{"formula": "Al-doped rutile TiO2 with 2 Al replacing Ti and 1 O vacancy per 8 formula units", "case": "lowest arrangement found, (110) film strained 50% of the way to the lattice of SnO2, space group P1", "xc": "r2SCAN+rVV10", "remark": "not checked against measurements", "mean distance between aluminum and its coordinating neighbours [Å]": 1.903, "shortest Al–X bond (X = any bonded atom) [Å]": 1.803, "effective coordination number (ECoN) of Al": 5.4, "largest aluminum shift from the ideal position [Å]": 0.32, "mean distance between titanium and its coordinating neighbours [Å]": 1.934, "shortest Ti–X bond (X = any bonded atom) [Å]": 1.774}
{"formula": "the 180° domain wall on (10-10) in wurtzite Al0.667Sc0.333N", "case": "the zigzag inversion boundary IDB*, one random arrangement of 216 sites", "xc": "r2SCAN+rVV10", "mean Al bond length in the bulk-like region of a domain [Å]": 1.909, "mean Sc bond length in the bulk-like region of a domain [Å]": 2.082, "mean bond distance around Al atoms at the domain wall [Å]": 1.904, "mean bond distance around Sc atoms at the domain wall [Å]": 2.102}
{"formula": "180° domain boundary on (11-20) in wurtzite AlN", "case": "(11-20) armchair IDB, εxx = εyy = +1% with z ∥ c", "xc": "r2SCAN+rVV10", "mean Al bond length in the bulk-like region of a domain [Å]": 1.899, "mean bond distance around Al atoms at the domain wall [Å]": 1.893, "average bond distance around Al in the transition state of domain-wall migration [Å]": 1.904}
{"formula": "180° domain boundary on (10-10) in wurtzite Al0.583Y0.417N", "case": "zigzag IDB*, single disorder realization, 216 sites", "xc": "r2SCAN+rVV10", "mean Al bond length in the bulk-like region of a domain [Å]": 1.938, "mean Y bond length in the bulk-like region of a domain [Å]": 2.277, "mean bond distance around Al atoms at the domain wall [Å]": 1.929, "mean bond distance around Y atoms at the domain wall [Å]": 2.269}
{"formula": "180° domain boundary on (21-30) in wurtzite Al0.917B0.083N", "case": "IDB* with kinks 2.5 u.c. apart, migration step = shift of the existing kinks, one random sample, N = 216 sites", "xc": "r2SCAN+rVV10", "mean Al bond length in the bulk-like region of a domain [Å]": 1.884, "mean B bond length in the bulk-like region of a domain [Å]": 1.666, "mean bond distance around Al atoms at the domain wall [Å]": 1.878, "mean bond distance around B atoms at the domain wall [Å]": 1.639}
{"formula": "Al-doped rutile TiO2 with 2 Al replacing Ti and 1 O vacancy per 16 formula units", "case": "lowest arrangement found, (101) film at 0% biaxial strain, space group Fmm2", "xc": "r2SCAN+rVV10", "remark": "not checked against measurements; functionals give different space groups; for one orientation of the dopants", "mean distance between aluminum and its coordinating neighbours [Å]": 1.901, "shortest Al–X bond (X = any bonded atom) [Å]": 1.865, "effective coordination number (ECoN) of Al": 5.9, "largest aluminum shift from the ideal position [Å]": 0.07, "mean distance between titanium and its coordinating neighbours [Å]": 1.936, "shortest Ti–X bond (X = any bonded atom) [Å]": 1.752}
{"formula": "the 180° domain wall on (31-40) in wurtzite AlP", "case": "an IDB* with a kink every 3½ cells, whose step moves those kinks", "xc": "r2SCAN+rVV10", "mean Al bond length in the bulk-like region of a domain [Å]": 2.368, "mean bond distance around Al atoms at the domain wall [Å]": 2.362, "average bond distance around Al in the transition state of domain-wall migration [Å]": 2.358}
{"formula": "rutile TiO2 with 4 Ti replaced by Al and 2 oxygen vacancies in a supercell of 12 formula units", "case": "one quasi-random cell, stress-free, space group Pm", "xc": "r2SCAN+rVV10", "remark": "not checked against measurements", "mean distance between aluminum and its coordinating neighbours [Å]": 1.851, "shortest Al–X bond (X = any bonded atom) [Å]": 1.794, "effective coordination number (ECoN) of Al": 4.9, "largest aluminum shift from the ideal position [Å]": 0.35, "mean distance between titanium and its coordinating neighbours [Å]": 1.930, "shortest Ti–X bond (X = any bonded atom) [Å]": 1.761}
{"formula": "Al-doped rutile TiO2 with 2 Al replacing Ti and 1 O vacancy per 8 formula units", "case": "most stable configuration found, (001)-oriented film coherently strained on RuO2, Cm symmetry", "xc": "r2SCAN+rVV10", "remark": "not checked against measurements", "mean distance between aluminum and its coordinating neighbours [Å]": 1.863, "shortest Al–X bond (X = any bonded atom) [Å]": 1.781, "effective coordination number (ECoN) of Al": 5.5, "largest aluminum shift from the ideal position [Å]": 0.28, "mean distance between titanium and its coordinating neighbours [Å]": 1.921, "shortest Ti–X bond (X = any bonded atom) [Å]": 1.756}
{"formula": "180° domain boundary on (10-10) in wurtzite Al0.574Zn0.213Hf0.213N", "case": "zigzag IDB*, single disorder realization, 216 sites", "xc": "r2SCAN+rVV10", "mean Al bond length in the bulk-like region of a domain [Å]": 1.906, "mean Zn bond length in the bulk-like region of a domain [Å]": 2.050, "mean Hf bond length in the bulk-like region of a domain [Å]": 2.050, "mean bond distance around Al atoms at the domain wall [Å]": 1.904, "mean bond distance around Zn atoms at the domain wall [Å]": 2.038, "mean bond distance around Hf atoms at the domain wall [Å]": 2.053}
{"formula": "180° domain boundary on (11-20) in wurtzite Al0.750Sc0.125B0.125N", "case": "armchair inversion domain boundary, single random configuration of 240 sites", "xc": "r2SCAN+rVV10", "mean Al bond length in the bulk-like region of a domain [Å]": 1.894, "mean Sc bond length in the bulk-like region of a domain [Å]": 2.084, "mean B bond length in the bulk-like region of a domain [Å]": 1.622, "mean bond distance around Al atoms at the domain wall [Å]": 1.889, "mean bond distance around Sc atoms at the domain wall [Å]": 2.093, "mean bond distance around B atoms at the domain wall [Å]": 1.580}
{"formula": "the 180° domain wall on (10-10) in wurtzite Al0.417In0.583N", "case": "the zigzag inversion boundary IDB*, one random arrangement of 216 sites", "xc": "r2SCAN+rVV10", "mean Al bond length in the bulk-like region of a domain [Å]": 1.919, "mean In bond length in the bulk-like region of a domain [Å]": 2.144, "mean bond distance around Al atoms at the domain wall [Å]": 1.912, "mean bond distance around In atoms at the domain wall [Å]": 2.137}
{"formula": "perovskite SrTiO3:La,Al (1 La_Sr + 1 Al_Ti per 4 f.u.)", "case": "lowest-energy arrangement considered, 0% biaxial epitaxial strain, (001) film, SG P1", "xc": "r2SCAN+rVV10", "remark": "not checked against measurements; for one orientation of the dopants", "mean distance between aluminum and its coordinating neighbours [Å]": 1.921, "shortest Al–X bond (X = any bonded atom) [Å]": 1.914, "effective coordination number (ECoN) of Al": 6, "largest aluminum shift from the ideal position [Å]": 0.00, "largest oxygen shift from the ideal position [Å]": 0.31}
{"formula": "180° domain boundary on (10-10) in wurtzite Al0.833Ga0.167N", "case": "zigzag IDB*, single disorder realization, 216 sites", "xc": "r2SCAN+rVV10", "mean Al bond length in the bulk-like region of a domain [Å]": 1.890, "mean Ga bond length in the bulk-like region of a domain [Å]": 1.942, "mean bond distance around Al atoms at the domain wall [Å]": 1.884, "mean bond distance around Ga atoms at the domain wall [Å]": 1.937}
{"formula": "180° domain boundary on (10-10) in wurtzite Al0.833Y0.083B0.083N", "case": "zigzag IDB*, single disorder realization, 216 sites", "xc": "r2SCAN+rVV10", "mean Al bond length in the bulk-like region of a domain [Å]": 1.898, "mean Y bond length in the bulk-like region of a domain [Å]": 2.218, "mean B bond length in the bulk-like region of a domain [Å]": 1.583, "mean bond distance around Al atoms at the domain wall [Å]": 1.891, "mean bond distance around Y atoms at the domain wall [Å]": 2.258, "mean bond distance around B atoms at the domain wall [Å]": 1.524}
{"formula": "180° domain boundary on (10-10) in wurtzite Al0.917Yb0.083N", "case": "zigzag IDB*, single disorder realization, 216 sites", "xc": "r2SCAN+rVV10", "mean Al bond length in the bulk-like region of a domain [Å]": 1.899, "mean Yb bond length in the bulk-like region of a domain [Å]": 2.148, "mean bond distance around Al atoms at the domain wall [Å]": 1.894, "mean bond distance around Yb atoms at the domain wall [Å]": 2.187}
{"formula": "rutile TiO2 with 1 Ti replaced by Al and 1 O by F in a supercell of 8 formula units", "case": "(001) film, biaxial strain ε = +2%, minimum-energy configuration among those sampled, Cm space group", "xc": "r2SCAN+rVV10", "remark": "not checked against measurements", "mean distance between aluminum and its coordinating neighbours [Å]": 1.908, "shortest Al–X bond (X = any bonded atom) [Å]": 1.875, "effective coordination number (ECoN) of Al": 5.9, "largest aluminum shift from the ideal position [Å]": 0.02, "mean distance between titanium and its coordinating neighbours [Å]": 1.946, "shortest Ti–X bond (X = any bonded atom) [Å]": 1.784}
{"formula": "Al-doped rutile TiO2 with 2 Al replacing Ti and 1 O vacancy per 16 formula units", "case": "lowest arrangement found, (110) film strained 50% of the way to the lattice of RuO2, space group Cm", "xc": "r2SCAN+rVV10", "remark": "not checked against measurements; the rutile cell can't hold a distortion that may lower it; for one orientation of the dopants", "mean distance between aluminum and its coordinating neighbours [Å]": 1.910, "shortest Al–X bond (X = any bonded atom) [Å]": 1.887, "effective coordination number (ECoN) of Al": 6, "largest aluminum shift from the ideal position [Å]": 0.07, "mean distance between titanium and its coordinating neighbours [Å]": 1.939, "shortest Ti–X bond (X = any bonded atom) [Å]": 1.760}
{"formula": "the 180° domain wall on (10-10) in wurtzite Al0.741Mg0.130Zr0.130N", "case": "the zigzag inversion boundary IDB*, one random arrangement of 216 sites", "xc": "r2SCAN+rVV10", "mean Al bond length in the bulk-like region of a domain [Å]": 1.905, "mean Mg bond length in the bulk-like region of a domain [Å]": 2.061, "mean Zr bond length in the bulk-like region of a domain [Å]": 2.071, "mean bond distance around Al atoms at the domain wall [Å]": 1.899, "mean bond distance around Mg atoms at the domain wall [Å]": 2.057, "mean bond distance around Zr atoms at the domain wall [Å]": 2.098}
{"formula": "α-PbO2-type TiO2 with 2 Al for Ti and 2 F for O in 8 formula units", "case": "lowest arrangement found, stress-free, space group P1", "xc": "r2SCAN+rVV10", "remark": "not checked against measurements; the α-PbO2-type cell's phonons weren't tested", "mean distance between aluminum and its coordinating neighbours [Å]": 1.888, "effective coordination number (ECoN) of Al": 6, "mean distance between titanium and its coordinating neighbours [Å]": 1.924, "effective coordination number (ECoN) of Ti": 5.3}
{"formula": "rutile TiO2 with 1 Ti replaced by Al and 1 O by F in a supercell of 8 formula units", "case": "lowest-energy configuration found, (101) film coherently strained to IrO2, space group P1", "xc": "r2SCAN+rVV10", "remark": "not checked against measurements; for one orientation of the dopants", "mean distance between aluminum and its coordinating neighbours [Å]": 1.899, "shortest Al–X bond (X = any bonded atom) [Å]": 1.883, "effective coordination number (ECoN) of Al": 6, "largest aluminum shift from the ideal position [Å]": 0.03, "mean distance between titanium and its coordinating neighbours [Å]": 1.938, "shortest Ti–X bond (X = any bonded atom) [Å]": 1.794}
{"formula": "rutile TiO2 with 1 Al for Ti and 1 interstitial H in 8 formula units", "case": "lowest arrangement found, (110) film at -2% biaxial strain, space group P1", "xc": "r2SCAN+rVV10", "remark": "not checked against measurements", "mean distance between aluminum and its coordinating neighbours [Å]": 1.895, "shortest Al–X bond (X = any bonded atom) [Å]": 1.875, "effective coordination number (ECoN) of Al": 6, "largest aluminum shift from the ideal position [Å]": 0.01, "mean distance between titanium and its coordinating neighbours [Å]": 1.922, "shortest Ti–X bond (X = any bonded atom) [Å]": 1.795}
{"formula": "anatase TiO2 with 4 Al for Ti and 4 Sb for Ti in 8 formula units", "case": "lowest arrangement found, stress-free, space group P2/c", "xc": "r2SCAN+rVV10", "remark": "not checked against measurements", "mean distance between aluminum and its coordinating neighbours [Å]": 1.906, "shortest Al–X bond (X = any bonded atom) [Å]": 1.861, "effective coordination number (ECoN) of Al": 5.9, "largest aluminum shift from the ideal position [Å]": 0.08, "mean distance between antimony and its coordinating neighbours [Å]": 1.975, "shortest Sb–X bond (X = any bonded atom) [Å]": 1.932}
{"formula": "180° domain boundary on (11-20) in wurtzite Al0.917In0.083N", "case": "armchair inversion domain boundary, single random configuration of 240 sites", "xc": "r2SCAN+rVV10", "mean Al bond length in the bulk-like region of a domain [Å]": 1.896, "mean In bond length in the bulk-like region of a domain [Å]": 2.105, "mean bond distance around Al atoms at the domain wall [Å]": 1.888, "mean bond distance around In atoms at the domain wall [Å]": 2.102}